Simulation summary

U3H2O10 (P-1), F incorporated on the O sublattice (site 5 of 5), 1/20 substitution / r²SCAN / total spin moment per cell: 1 μ_B / maximum local spin moment: 0.754 μ_B
Co4Pt (I4/m), (110) surface, 12.0 Å film / PBEsol / WF: 4.4 eV
Fe2CoGaC (P2/m), N incorporated on the C sublattice, 1/6 substitution / PBEsol / substitution energy: -0.6 eV
CeFe2P2 (I4/mmm) / HSE06 / density of states within about 0.4 eV of the Fermi energy: 0.344 states/eV per atom
LaCoO3(001) surface (Pnma), 10.8 Å thick film / r²SCAN / density of states within about 0.2 eV of the Fermi energy: 0.175 states/eV per atom / spin polarisation near the Fermi level: -54.35 % / maximum local spin moment: 2.245 μ_B
tetradymite-type Bi2Te2Se (R-3m), I substituting for Se, 1 in 7 / PET-MAD-S 1.6+D3(BJ) (machine-learned potential) / substitution energy: 0.1 eV
Y2CN2O2 (P-3m1), (11-20) surface, 9.2 Å film / HSE06 / specific surface energy: 1.0 J/m^2
Sc4FeBi(001) surface (C2/c), 10.3 Å thick film / r²SCAN / specific surface energy: 1.4 J/m^2
monoclinic ZnAs2, Sb incorporated on the Zn sublattice (site 2 of 2), 1/8 substitution / HSE06 (remark: doubtful: it includes the strain energy of another functional's geometry) / substitution energy: 2.4 eV
Mg2Rh3Ge2 (R-3m) / r²SCAN / enthalpy of formation: -0.6 eV/atom
HfTiTe4 (P2/m) / rev-vdW-DF2 (remark: doubtful) / density of states within about 0.4 eV of the Fermi energy: 0.433 states/eV per atom
Pt2AuCu (P63/mmc) / vdW-DF-cx (remark: doubtful: it includes the strain energy of another functional's geometry) / enthalpy of formation: 0.0 eV/atom
BaSc4Al5 (P4/mmm) / BEEF-vdW (remark: doubtful: it includes the strain energy of another functional's geometry) / enthalpy of formation: -0.3 eV/atom
Mg4AlNbO8 (F-43m), neutral missing Mg atom, periodic cell with 56 atoms / WC / calculated largest gap near E_F: 3.538 eV / calculated energy gap between occupied and unoccupied states: 0.064 eV
MgCd2SSe2 (Imm2), Sb incorporated on the Se sublattice, 1/10 substitution / r²SCAN / substitution energy: 2.8 eV
Hg2Zn4S2Te3Se (Cm) / MACE-MPA-0 (machine-learned potential) / max. Γ phonon freq. (computed cell): 274.8 cm⁻¹ / energy of mixing ΔE_mix (reference states: HgZn2SSe2 and HgZn2STe2, both in space group P3m1): 3.495 meV/atom
Ba2MgAl7 (P-4m2) / HSE06 / density of states within about 0.4 eV of the Fermi energy: 0.231 states/eV per atom
MgZnS2(010) surface (Pmc21), 13.5 Å thick film / HSE06 / E_vac − E_VBM: 6.8 eV
CsVSe3(110) surface (C2221), 19.4 Å thick film / HISS / WF: 4.2 eV
NiVO4 (Imma), W incorporated on the vanadium sublattice, 1/6 substitution / optB88-vdW (remark: doubtful: the moment doesn't fit the electron count, so bands are partly filled on this k-mesh) / total spin moment per cell: 6.055 μ_B / maximum local spin moment: 0.900 μ_B
TiPt2Se3Te3 (P3m1), P substituting for Te (site 1 of 3), 1 in 12 / rVV10 / substitution energy: 0.5 eV
SrLa2ZrO6 (R3), Ta incorporated on the Zr sublattice, 1/4 substitution / HSE06 / calculated largest gap near E_F: 4.352 eV / calculated energy gap between occupied and unoccupied states: 1.323 eV / total spin moment per cell: 1 μ_B / maximum local spin moment: 0.385 μ_B
YTaN2O(100) surface (Pnma), 5.7 Å thick film / HSE06 / EA: 2.1 eV
RhCo2Al4 (R-3m) / r²SCAN / enthalpy of formation: -0.6 eV/atom